When C5H5ClIP (P2_1/m) is calculated with HLE16 (remark: doubtful), the harmonic average of the effective mass of holes over crystal directions is 2.828 m₀.